Within r²SCAN, α-IrSn₄ (spin-paired calculation) is found to have a calculated density of 9.49 g/cm3, a cohesive energy per atom of 4.20 eV atom⁻¹ and a DOS at E_F of 0.252 per eV per atom. Within r²SCAN, CaZr(AsO₄)(PO₄) (No. 119) is found to have a magnetization M of 0.0 μ_B/atom. A (001)-oriented surface of tetragonal DyNbO₄ was studied in r²SCAN (remark: 4f levels left out), where its ionization potential equals 7.6 eV. Within HSE, keutschite (AgCu₂AsS₄) is found to have a formation enthalpy of -0.3 eV atom⁻¹.